DFT results

formula, space group, system, method, remark, result
Ru(0001) with 1 ML of H in fcc sites, -, "C atom (in C16H40N4Ta, which has no bond to the surface; bonded to N and 3 C) of reacted Ta(NtBu)(NEt2)3 (turned into C16H40N4Ta (with H from the slab, with no bond to the surface)), surface concentration Γ = 0.63 nm⁻²", r2SCAN ΔSCF on r2SCAN+rVV10 geometries, "not checked against measurements; other products may be lower; the hole is probably overscreened in this small cell; a charge-transfer final state, so the main line may lie higher", "core-level C 1s binding-energy shift (relative to C bonded to N and 3 C in gaseous Ta(NtBu)(NEt2)3, after adding the adsorbate-free surface's work function) 1.77 eV; final-state (screening) part of the C 1s shift (relative to C bonded to N and 3 C in gaseous Ta(NtBu)(NEt2)3, after adding the adsorbate-free surface's work function) -0.41 eV"
an extra W atom in amorphous Al3O3N, -, "charge +1, Fermi level at mid-gap, mean over cells' lowest sites", HSE06 on r2SCAN geometries, not checked against measurements; a learned potential made the glass, solution energy (against a free W atom) -3.02 eV
clean Co(0001) single-crystal surface, -, "ordered monolayer of the carboxylic acid C7H5F9O2 (R-COOH → RCOO* + ½ H2, R = 1H,1H,2H,2H-perfluorohexyl), 3.17 molecules/nm², 1 per cell", r2SCAN+rVV10 on rev-vdW-DF2 geometries, this kind of calculation missed its lab check; such changes were mostly too negative, change in work function on coating -0.31 eV
corundum (alumina), -, "point defect Wᵢ, charge +2, spin 1, about S6 symmetry, nucleus: Al with 6 O at 1.82 to 2.00 Å, 3.71 Å from the atom with the most spin, mean of 6 alike", DFT-HSE06, -, quadrupole coupling eQVzz/h of ²⁷Al -3.14 MHz; field-gradient asymmetry η 0.72; net spin on the atom (in its Voronoi cell) 0.003 electrons; net s spin on the atom (in its PAW sphere) 0.001 electrons; net p spin on the atom (in its PAW sphere) 0.001 electrons
OH⁻-induced Si–Si cleavage of SiF₃-SiH₂SiH₃ in water (cluster model for Si), -, "explicit solvation by 3 further H2O, 1 mol dm⁻³ etchant, by an associative mechanism", ωB97M-V/SMD//B3LYP-D4, this method missed its lab check, electronic energy of the fourth transition state relative to the separated reactants (2 H transfers) -80.1 kJ/mol; electronic energy of the product complex relative to the separated reactants -250.8 kJ/mol
c-boron nitride, -, "O_N–S_N center, charge +1, spin 1/2, about Cs symmetry, nucleus: O with 3 B at 1.54 to 1.55 Å, part of the defect, 2.11 Å from the atom with the most spin", DFT-HSE06, this charge is never the stable one, net p spin on the atom (in its PAW sphere) 0.043 electrons
OH-terminated amorphous HfO₂ (6.7 OH nm⁻²), -, "reaction O-H* + HfCp(NMe2)3 → O-Hf(C5H5)(NMe2)2* + HNMe2 (first ligand exchange), cell area 1.19 nm²", r2SCAN+rVV10, this method missed its lab check on barriers; no saddle was found; one patch of a glass that a learned potential made; the barrier from the intact adsorbed state is unknown, "activation barrier (from the start of the path) 0.00 eV; overall barrier (largest rise from any state to a later one, desorption included) 0.69 eV"
reaction MoO2(acac)2* → MoO2(acac)* + acac* on Mo(110) precovered with 3.4 C2H5 per nm², -, "1.75 nm² cell, acac: acetylacetonate", rev-vdW-DF2, "this method missed its lab check on clean surfaces' barriers; the barrier may be far too high, as the path may not begin at the reactant's lowest pose; the barrier may be far too high, as the top wasn't joined to the reactant; no saddle, as the path falls straight to the products", energy of the proposed path's top above the adsorbed reactant 0.58 eV; energy of the proposed path's top relative to the gas-phase reactant -4.46 eV
Si₃H₈* dissociation to SiH₃SiH₂SiH₂* and H* on the Co/Si-terminated CoSi(100) surface at a preadsorbed PF₃ coverage of 4.3 nm⁻², -, supercell area of 1.17 nm², RPBE//rev-vdW-DF2, -, activation barrier from the adsorbed reactant 0.23 eV; energy of the transition state relative to the gas-phase reactant 0.30 eV
clean 2×1-reconstructed Ge(001) surface, -, "band of the antisymmetric B-H stretch of BH2 bonded to two Ge (one mode per cell) at the reacting site after the step BH3(g) → BH2* + H* (at the two atoms of one dimer (bare Ge and bare Ge)), 2.6 nm² surface cell", DFT-PBEsol, "not checked against measurements; other bonds also changed, which the equation doesn't show; the product may have lower forms; rough, from few k-points", "infrared intensity (per cell, summed over both in-plane directions) 21 km/mol"
polar orthorhombic (Pca21) HfO2 with C on 1.56% of the anion sites and compensating vacancies on 1.56% of the O sites, -, "stress-free, Hf32CO62 cell", r2SCAN+rVV10, not checked against measurements, Hill bulk modulus 230 GPa; Hill shear modulus 113 GPa
amorphous In-Ga-Zn oxide (In:Ga:Zn = 1:3:6), -, "O atom (bonded to 1 Ga and 2 Zn at 1.82 to 1.97 Å), defect-free, quenched sample 8", HSE06 on r2SCAN geometries, such values missed their lab check; a learned potential made the glass, quadrupole coupling C_Q of ¹⁷O 5.35 MHz
wurtzite aluminum nitride, P6₃mc, "point defect Zn_Al, charge +1, spin 1, about Cs symmetry, nucleus: Al with 4 N at 1.87 to 1.91 Å, 1.91 Å from the atom with the most spin, mean of 3 alike", DD-PBE0 on HSE06 geometries, the isotropic part lacks core polarization, isotropic ²⁷Al hyperfine coupling a -11.4 MHz; axial ²⁷Al hyperfine coupling b (A∥ = a + 2b) 0.60 MHz
OCCH₂CC(O)O(ads) → CH₂CC(O)O(ads) + CO(ads) on Ir(100), -, -, rev-vdW-DF2, this method missed its lab check, activation barrier from the adsorbed reactant 0.76 eV
gas-phase protolysis Ni(CH2CHCH2)Cp + CH3C(O)OH → Ni(CH3C(O)O)Cp + CH3CHCH2, -, -, ωB97M-V//ωB97X-D3(BJ), this method missed its lab check on activation energies, "activation enthalpy at 298 K (from separated reactants, triplet path) 28.9 kJ/mol"
H-covered (110) surface of diamond, -, "neutral Sn atom on C's site, 1.07 nm² supercell", r2SCAN+rVV10, includes a rearrangement of the surface, Bader charge of the Sn atom (in the top atomic layer) 1.50 e; Bader charge of the Sn atom (in the second atomic layer) 1.76 e; Bader charge of the Sn atom (in the third atomic layer) 1.77 e; Bader charge of the Sn atom (in the fourth atomic layer) 1.77 e
Cl on O's site in amorphous Ga-Zn oxide (Ga:Zn = 2:1), -, "at an O site originally bonded to Ga at 1.83 Å, Ga at 1.84 Å, Zn at 2.02 Å, Fermi level at the conduction band minimum, against ½Cl2 and ½O2", HISS, a learned potential made the glass; not checked against measurements; one site in one model; includes a lasting rearrangement of the glass, formation energy (charge +1) 2.70 eV; formation energy (charge -1) 2.23 eV
rocksalt MgO/ZnO (110) superlattice, -, "period: 1 + 1 cation planes, stress: zero, space group: P4/mmm", DFT-PBEsol, not checked against measurements, "lowest zone-center optical phonon (8-atom cell, no LO-TO splitting) 144 cm-1; highest zone-center optical phonon (8-atom cell, no LO-TO splitting) 497 cm-1"
periclase (magnesium oxide), -, "point defect Co_Mg, net charge +1 e", HSE06 (partly with r2SCAN force constants) + T-matrix, not checked against measurements; the defect's scattering is probably a little low; a charged defect's resonance can depend on the cell's size, "lowest resonant phonon-scattering frequency (sharp or broad, from the scattering phase shifts) 11 THz"
"initially bare α-MoO3(010), after replacing 3.1 O per nm² by S", -, 1.29 nm² supercell, r2SCAN+rVV10, the slab may be too thin, shift of the vacuum level from the unmodified surface (against the potential deep in the slab) -0.61 eV
"In-Ga-Zn oxide (amorphous, 4:1:1 metal atomic ratio)", -, "O atom (neighbours Zn at 1.97 Å (which has 5 O), In at 2.05 Å (5 O), In at 2.13 Å (6 O)), sample 7, generated by quenching, no defect introduced, smeared by 1 eV, energy axis anchored to the peak position measured for ZnO", r2SCAN with a full core hole, not checked against measurements; a learned potential made the glass, peak cross-section of the O K-edge absorption (1st of 3 peaks) 0.95 Mb; peak cross-section of the O K-edge absorption (2nd of 3 peaks) 0.70 Mb; peak cross-section of the O K-edge absorption (3rd of 3 peaks) 0.39 Mb
Si(100)-(2×1) surface made up of H–Si–Si–OH dimers with all OH groups on one side of the row, -, "loss peak (mostly the O-H stretch of hydrogen-bonded OH bonded to Si) in the infrared difference spectrum (after less before, reacting groups only, field normal to the surface, 20 cm-1 line width) of the step O-H* + O-MoO2Cl* → (O)2MoO2* + HCl (earlier: MoO2Cl2 binds at O-H and loses Cl as HCl), 1.2 nm² surface cell", r2SCAN+rVV10, the product may have lower forms, harmonic wavenumber 3566 cm-1
dissociation of adsorbed SiHCl₃ into SiCl₃* and H* on Si-terminated Mo₃Si(110) bearing 3.7 N(CH₃)₂ per nm², -, supercell area of 1.35 nm², harmonic transition-state theory on optB88-vdW//rev-vdW-DF2, "the same calculation in rev-vdW-DF2 missed its lab check on clean surfaces' barriers; the layer rearranges into a higher form than its reference, and a lower one may exist; the search may have missed a lower arrangement of the layer; may be too fast, as any rise to the separated fragments isn't counted", log10 of the forward rate constant in s⁻¹ (200 °C) 6.4; log10 of the forward rate constant in s⁻¹ (300 °C) 7.4; log10 of the forward rate constant in s⁻¹ (400 °C) 8.0
C, Fd-3m, "Fe on C's site, charge +1, 1 unpaired electron", r2SCAN + T-matrix, not checked against measurements; leaves out scattering by the defect's spin or reorientation, "lowest resonant phonon-scattering frequency (sharp or broad, from the scattering phase shifts) 7.3 THz"